With PBEsol, we obtain for the cadmium mercury zinc selenide CdHgZn3Se5 in R3m, No. 160 a bulk modulus B_0 of 58 GPa. With PBEsol, we obtain for SnGe3Pb6 in I-4m2, No. 119 a bulk modulus B_0 of 37 GPa. With PBEsol, we obtain for Ta6CN5 in P-6m2, No. 187 a bulk modulus B_0 of 352 GPa. Calculations on the potassium thallium indium iodide K2Tl3InI6 in C2, No. 5 with PBEsol yield a bulk modulus B_0 of 16 GPa. Calculations on ZnY4Se7 in Cm with PBEsol yield a bulk modulus B_0 of 68 GPa. With PBEsol, we obtain for LaHTeS in Pm, No. 6 a bulk modulus B_0 of 32 GPa. With PBEsol, we obtain for CsLuSSe in R3m, No. 160 a bulk modulus B_0 of 43 GPa. Calculations on BaLa3Pd intermetallic in I4mm, No. 107 with PET-OMat-S (machine-learned potential) yield a bulk modulus B_0 of 24 GPa. Calculations on ZrAl2B6 in R-3m with PET-OMAD-S (machine-learned potential) yield a bulk modulus B_0 of 196 GPa. With PBEsol, we obtain for TiCo5 intermetallic in Cmmm, No. 65 a bulk modulus B_0 of 222 GPa. Calculations on the rubidium potassium gold arsenide RbKAuAs in P21/m, No. 11 with PBEsol yield a bulk modulus B_0 of 21 GPa. With PBEsol, we obtain for the magnesium platinum silicide Mg2Pt3Si in R-3m, No. 166 a bulk modulus B_0 of 168 GPa.